GGA-PBEsol run on monoclinic GaAlInAs₂P (space group #8) finished: hardness (Vickers, empirical estimate) = 5.562 GPa, polycrystalline longitudinal elastic wave velocity v_l = 5.054 km s⁻¹, polycrystalline shear wave velocity = 2.830 km s⁻¹, Debye temperature from elastic constants = 326.9 K
GGA-PBEsol run on SnC7 (space group P-43m) finished: hardness (Vickers, empirical estimate) = 30.85 GPa, polycrystalline longitudinal elastic wave velocity v_l = 10.25 km s⁻¹, polycrystalline shear wave velocity = 6.217 km s⁻¹, Debye temperature from elastic constants = 1024 K
GGA-PBEsol run on triclinic In₂Al₂P₂AsSb (space group #1) finished: hardness (Vickers, empirical estimate) = 4.976 GPa, polycrystalline longitudinal elastic wave velocity v_l = 4.951 km s⁻¹, polycrystalline shear wave velocity = 2.724 km s⁻¹, Debye temperature from elastic constants = 307.7 K
r²SCAN run on cubic B₄AsP₃ (space group #215) finished: hardness (Vickers, empirical estimate) = 24.81 GPa, polycrystalline longitudinal elastic wave velocity v_l = 10.29 km s⁻¹, polycrystalline shear wave velocity = 6.744 km s⁻¹, Debye temperature from elastic constants = 957.4 K
LDA run on tetragonal GaAlSb₂ (gallium aluminum antimonide) (space group #122) finished: hardness (Vickers, empirical estimate) = 4.818 GPa, polycrystalline longitudinal elastic wave velocity v_l = 4.450 km s⁻¹, polycrystalline shear wave velocity = 2.514 km s⁻¹, Debye temperature from elastic constants = 274.2 K; vs lab value: Al0.5Ga0.5Sb (alloy, F-43m): Knoop hardness 335 kgf/mm² (polycrystal)
GGA-PBEsol run on monoclinic Ga₅Al₃P₃As₄Sb (space group #6) finished: hardness (Vickers, empirical estimate) = 6.375 GPa, polycrystalline longitudinal elastic wave velocity v_l = 5.427 km s⁻¹, polycrystalline shear wave velocity = 3.111 km s⁻¹, Debye temperature from elastic constants = 364.7 K